crystal, space group, case, theory, remark, result
CuAl2-type iron digermanide, -, "Mn incorporated on the Fe sublattice (Mn_Fe), substituted fraction x = 1/8", PET-OMat-S (machine-learned potential), -, substitution energy E_sub -0.02 eV
Zn₅Mg₂O₇, #44, "neutral missing Zn atom (v_Zn) (site 3 of 3), 28-site supercell", HSE, -, computed largest eigenvalue gap in the neighborhood of the Fermi level 1.722 eV; computed HOMO-LUMO energy gap ΔE_HL 0.000 eV; total spin moment per cell 2 μ_B; largest local magnetic moment (spin contribution) 0.381 μ_B
Sn₄TaTi, #140, "neutral missing Ta atom (v_Ta), 24-site supercell", HSE, -, average DOS within approximately ±0.4 eV of the Fermi level 0.450 states/eV per atom
W₄ZnMg₃O₁₆, #5, -, r²SCAN, -, V/N 11.0 Å3/atom
AlZnNi₄Hf₂, #164, "Sn incorporated on the Al sublattice (Sn_Al), substituted fraction x = 1/4", GGA-PBEsol, -, average DOS within approximately ±0.4 eV of the Fermi level 0.600 states/eV per atom
InCu₄Dy, #216, "Y incorporated on the Dy sublattice (Y_Dy), substituted fraction x = 1/4", GGA-PBEsol, -, cell length a 7.131 Å; average distance from the impurity site to the 16 nearest atoms 2.991 Å; relative variation of the volume per atom 0.124 %
W₃NbC₄, #42, -, r²SCAN, -, density 13.46 g/cm^3; average nearest-neighbor distance 2.188 Å; cell length a 5.699 Å; b-axis length 5.890 Å; length of lattice vector c 10.18 Å; mean nearest-neighbour (NN) distance of tungsten for a coordination number of 6 2.210 Å
Pd2NiF8, C2/m, "(100) surface, 4.5 Å film", GGA-PBEsol, not the ground state; doubtful, work function Φ 7.62 eV
ZnRh₂Sr₃, #167, "neutral Sr interstitial (Srᵢ), 24-site supercell", r²SCAN, -, maximum displacement of a host atom from its unrelaxed position 0.726 Å
Ga₄InP₂N₂Sb, #44, -, SCAN+rVV10, -, average DOS within approximately ±0.4 eV of the Fermi level 0.157 states/eV per atom
Al2NP, Cm, -, GGA-PBEsol, -, V/N 14.7 Å3/atom
Ba3Sr4, I4/mmm, "(101) surface, 9.5 Å film", vdW-DF3-opt1, -, work function Φ 2.56 eV
Sn₄AgCo₂, #166, -, r²SCAN, -, average DOS within approximately ±0.2 eV of the Fermi level 0.507 states/eV per atom
Al₃PdY₃Si₂, #189, "(101̄0) face, t_film = 11.8 Å", HSE, -, computed electronic band gap 0.00 eV
ZnMgSr, #187, "(112̄0) face, t_film = 12.0 Å", LDA, doubtful, average DOS within approximately ±0.2 eV of the Fermi level 0.736 states/eV per atom
Al₂InAs₃, #36, "(110) face, t_film = 12.3 Å", SCAN+rVV10, -, computed minimum direct energy gap 1.887 eV